DFT results

## model native oxide of Cu: Cu₂O(100), bridging OH coverage 5.6 per nm², tetrakis(dimethylamido)hafnium adsorbed on a full inhibitor layer of 3-hexyne (bound by hexyne + H* → C6H11*; 2.8 per nm²), less one molecule per cell,, simulation cell cross-section 1.43 nm²
rev-vdW-DF2//r2SCAN+rVV10 results
remark: not checked against measurements
molecular ΔE_ads (negative for binding): -0.71 eV